Calculated properties

## amorphous Ga-Zn oxide (Ga:Zn = 2:1), O atom (bonded to 2 Ga and 1 Zn; to 1 Ga and 2 Zn without the defect; 3.42 Å from the defect) at interstitial H (charge +1; as a hydroxyl; nearest metals Ga at 2.3 Å, Ga at 2.6 Å, Ga at 2.7 Å, Ga at 3.1 Å and Ga at 3.3 Å)
r2SCAN meta-GGA results
remark: such values missed their lab check; a learned potential made the glass; includes a lasting rearrangement of the glass
C_Q (e²qQ/h) of ¹⁷O: 6.16 MHz
EFG tensor asymmetry: 0.42

## a-InZnO (In:Zn = 2:1), O atom (bonded to 1 In and 3 Zn; 2.82 Å from the defect) at interstitial H (charge -1; as H on metal; nearest metals In at 1.8 Å, In at 2.0 Å, Zn at 2.9 Å, Zn at 3.1 Å and In at 3.4 Å)
LAK on r2SCAN geometries results
remark: such values missed their lab check; a learned potential made the glass; usually not the lowest form at this charge
C_Q (e²qQ/h) of ¹⁷O: 1.66 MHz

## In-Ga-Zn oxide (amorphous, 2:1:2 metal atomic ratio), O atom (bonded to 1 In and 2 Ga; 2.95 Å from the defect) at an O vacancy with one H 2.9 Å away (charge -1; as H on metal; the missing O was bonded to 2 Ga and 1 Zn; the metals nearest to the vacant site are In at 2.1 Å, In at 2.1 Å, Zn at 2.2 Å, Zn at 3.3 Å and Ga at 3.4 Å)
r2SCAN meta-GGA results
remark: such values missed their lab check; a learned potential made the glass; it may ionize in a larger cell; metals trap two of the electrons, and in HSE06 such forms are almost never as stable as charge +1; includes a lasting rearrangement of the glass
C_Q (e²qQ/h) of ¹⁷O: 4.80 MHz
EFG tensor asymmetry: 0.28

## a-InGaO (In:Ga = 2:1), O atom (bonded to 3 In and 1 Ga; 3.07 Å from the defect) at an O vacancy (charge 0; the missing O was bonded to 2 In and 1 Ga; nearest metals Ga at 1.6 Å, In at 1.9 Å, In at 2.6 Å, Ga at 3.1 Å and In at 3.6 Å)
HSE06 on r2SCAN geometries results
remark: such values missed their lab check; a learned potential made the glass
C_Q (e²qQ/h) of ¹⁷O: 4.60 MHz

## In-Ga-Zn oxide (amorphous, 3:1:1 metal atomic ratio), O atom (bonded to 1 In and 2 Zn; 3.73 Å from the defect) at interstitial H (charge +1; as a hydroxyl; nearest metals Zn at 2.4 Å, Zn at 2.4 Å, In at 2.7 Å, In at 2.9 Å and Ga at 3.0 Å)
LAK on r2SCAN geometries results
remark: such values missed their lab check; a learned potential made the glass
C_Q (e²qQ/h) of ¹⁷O: 4.92 MHz

## a-InGaO (In:Ga = 3:1), O atom (bonded to 1 In and 2 Ga at 1.92 to 2.13 Å), quenched, defect-free, sample ID 7
r2SCAN with semicore states results
remark: such values missed their lab check; a learned potential made the glass
C_Q (e²qQ/h) of ¹⁷O: 2.72 MHz

## amorphous In-Ga-Zn oxide (In:Ga:Zn = 1:4:1), O atom (bonded to 2 Ga and 1 Zn; 3.06 Å from the defect) at an O vacancy (charge +2; the missing O was bonded to 1 In, 2 Ga and 1 Zn; nearest metals In at 2.4 Å, Ga at 2.5 Å, Zn at 2.7 Å, Ga at 2.8 Å and Zn at 3.2 Å)
HSE06 on r2SCAN geometries results
remark: such values missed their lab check; a learned potential made the glass; includes a lasting rearrangement of the glass
C_Q (e²qQ/h) of ¹⁷O: 5.48 MHz

## a-InZnO (In:Zn = 1:3), O atom (bonded to 1 In and 3 Zn at 1.95 to 2.28 Å) (the higher in coupling of 2 such), quenched, defect-free, sample ID 5
LAK on r2SCAN geometries results
remark: such values missed their lab check; a learned potential made the glass
C_Q (e²qQ/h) of ¹⁷O: 2.82 MHz